Zr2VI6 in R-3m / r2SCAN+rVV10 / mean atomic volume 31.1 Å3/atom
KBaSb in P63/mmc / the learned potential PET-MAD / MLIP energy of the lowest competing structure found relative to the crystal (both relaxed with the same MLIP) 40 meV per atom